Computed values

AgCuAu2Sn2 (space group #71), (010) in-plane biaxial strain of +2%, no out-of-plane cell relaxation by PBE (remark: doubtful) → strain energy 8.068 meV/atom
Sc2GaN3 (space group #12) by r2SCAN (remark: doubtful: it includes the strain energy of another functional's geometry) → energy per atom referenced to the Immm atomic arrangement -0.431 meV/atom
Mo3SnS8 (space group #187) by r²SCAN+D3(BJ) → heat of formation -0.77 eV/atom
ordered Zr0.25Ti0.75O2 (space group #115), -2.4% (110) biaxial strain by GW (G0W0 from PBEsol) → theoretical direct band gap 3.807 eV